Calculated properties

## model 2 of the SiO$_2$/Si(001) interface, O atom (bonded to 2 Si at 1.62 to 1.64 Å with an angle of 145°; 4.3 Å from the defect's centre; 0.9 Å into the amorphous SiO2 from the interface) at an O vacancy (charge 0; 0.9 Å into the Si from the interface) in a stack
r2SCAN ΔSCF on HSE06 geometries results
remark: atoms' shifts narrowly missed their lab check; one small model of the interface
O 1s core-level shift relative to the same atom in the defect-free structure: 0.03 eV

## amorphous phase of In-Ga-Zn-O with 4:1:1 cation stoichiometry, O atom (neighbours In at 2.09 Å (which has 5 O), In at 2.18 Å (5 O), In at 2.27 Å (5 O), In at 2.41 Å (5 O); 2.61 Å from the defect) at an O vacancy (charge 0; the missing O was bonded to 2 In and 1 Ga; nearest metals In at 1.6 Å, In at 1.8 Å, Ga at 2.8 Å, In at 3.2 Å and In at 3.9 Å)
r2SCAN ΔSCF results
remark: not checked against measurements; a learned potential made the glass; includes a lasting rearrangement of the glass
core-electron binding energy shift ΔCEBE of O 1s from the O mean in the defect-free film: 0.06 eV

## amorphous In-Zn-O with In:Zn = 5:1, O atom (neighbours In at 2.12 Å (which has 6 O), In at 2.15 Å (5 O), In at 2.16 Å (6 O), In at 2.22 Å (6 O)), defect-free, melt-quenched sample 1
r2SCAN ΔSCF results
remark: not checked against measurements; a learned potential made the glass
core-electron binding energy shift ΔCEBE of O 1s from the O mean in the defect-free film: 0.25 eV

## amorphous InGaZnO4 of low density (5.24 g/cm³), O atom (neighbours Zn at 1.85 Å (which has 3 O), Ga at 1.90 Å (5 O), Ga at 1.95 Å (4 O); 3.53 Å from the defect) at an O vacancy (charge 0; the missing O was bonded to 1 In, 1 Ga and 1 Zn; nearest metals Ga at 1.5 Å, In at 1.9 Å, Zn at 3.0 Å, Zn at 3.4 Å and Zn at 3.7 Å)
LAK ΔSCF on r2SCAN geometries results
remark: not checked against measurements; a learned potential made the glass
core-electron binding energy shift ΔCEBE of O 1s from the O mean in the defect-free film: 0.57 eV

## amorphous phase of In-Ga-Zn-O with 1:4:1 cation stoichiometry, O atom (neighbours Ga at 1.83 Å (which has 4 O), Ga at 1.89 Å (4 O), Ga at 1.92 Å (4 O); 2.22 Å from the defect) at an O vacancy (charge +2; the missing O was bonded to 3 Ga; nearest metals Ga at 2.0 Å, Ga at 2.1 Å, Ga at 2.2 Å, Ga at 2.9 Å and Ga at 3.5 Å)
HSE06 ΔSCF on r2SCAN geometries results
remark: not checked against measurements; a learned potential made the glass; includes a lasting rearrangement of the glass; without the cell's charged background, about 0.2 eV higher per unit of positive charge
core-electron binding energy shift ΔCEBE of O 1s from the O mean in the defect-free film: 0.92 eV

## bare α-Al2O3(0001), O atom (bonded to C and Si, and to Al of the surface) of intact adsorbed SiMe3(OMe), coverage 0.73 per nm²
HSE06 ΔSCF on r2SCAN+rVV10 geometries results
remark: not checked against measurements; at best metastable, as a reacted form is lower
core-level O 1s binding-energy shift (relative to O bonded to C and Si in gaseous SiMe3(OMe)): 1.29 eV

## non-crystalline HfO$_2$ confined between the (001) faces of two TiN electrodes, added O atom (bonded to 4 Ti at 1.89 to 1.90 Å; 3.2 Å into the electrode from the electrode's outer plane) at interstitial O (3.2 Å into the electrode from the electrode's outer plane) in a stack
PBEsol ΔSCF on r2SCAN geometries results
remark: atoms' shifts narrowly missed their lab check; one small model of the interface; the stack has a lower, rebuilt form; the shift's zero is unsure by a few tenths of an eV; includes this model's interface dipole
shift in the oxygen 1s core-electron binding energy from its mean between 3 and 5.5 Å from the metal in defect-free amorphous HfO$_2$: -0.61 eV
O 1s ΔBE, initial-state part (ref. mean line 3–5.5 Å from the metal in defect-free a-HfO$_2$): 0.13 eV
screening part of the O 1s XPS chemical shift, measured from the mean line position 3–5.5 Å away from the metal in amorphous HfO$_2$ with the defect absent: -0.74 eV

## adsorbate-free Ru (0001) facet, O atom (bonded to 3 Ru of the surface) of reacted N2O (split into N2 (on Ru) and O (on Ru)), areal coverage of 0.99 per square nanometer
PBEsol ΔSCF on r2SCAN+rVV10 geometries results
remark: not checked against measurements; other products may be lower
chemical shift of the oxygen 1s binding energy relative to oxygen bonded to nitrogen in N$_2$O vapour, corrected by adding the work function of the adsorbate-free surface: -5.99 eV